PET-OMat-S (machine-learned potential) predicts that a FeVTa2(110) slab (space group P4/mmm) (film thickness 6.5 Å) has a surface energy of 2.4 J/m2.
r2SCAN predicts that a MgB2S4(100) slab (space group I4/m) (film thickness 13.5 Å) has a surface energy of 0.4 J/m2.
HISS predicts that an AlTa2Zr3C2(11-20) slab (space group P3m1) (film thickness 7.9 Å) (remark: doubtful: it includes the strain energy of another functional's geometry) has a surface energy of 2.5 J/m2.
LDA gives a SrGeN2(001) slab (space group P21/c) (film thickness 7.9 Å) (remark: doubtful: it includes the strain energy of another functional's geometry) a surface energy of 1.3 J/m2.
Experiment gives the (110) surface of InP (F-43m) a surface energy of 0.86 J/m² ((110) face, fracture surface energy). r2SCAN gives the (110) surface of zinc-blende InP (space group F-43m) (6.2 Å film) a surface energy of 0.8 J/m2.
MACE-MPA-0 (machine-learned potential) gives the (10-10) surface of NbRuCo (space group P63/mmc) (14.5 Å film) a surface energy of 2.5 J/m2.
PBEsol gives a TaMoVO6(100) slab (space group P-421m) (film thickness 4.8 Å) (remark: doubtful) a surface energy of 1.5 J/m2.
HSE06 gives a Co3Hf2Si4(001) slab (space group P21/c) (film thickness 7.2 Å) (remark: doubtful: it includes the strain energy of another functional's geometry) a surface energy of 2.5 J/m2.
HISS gives the (100) surface of MoRu4Al3 (space group I4/mmm) (10.6 Å film) (remark: doubtful: it includes the strain energy of another functional's geometry) a surface energy of 3.0 J/m2.
r2SCAN gives a TaNiO4(110) slab (space group I41md) (film thickness 9.3 Å) a surface energy of 1.1 J/m2.
PET-OMAD-S (machine-learned potential) gives a Ru5NbSi4(110) slab (space group P4/mmm) (film thickness 6.2 Å) a surface energy of 2.1 J/m2.
HSE06 predicts that an ordered CdS0.4Se0.2Te0.4(010) slab (space group Cm) (film thickness 6.5 Å) has a surface energy of 0.3 J/m2.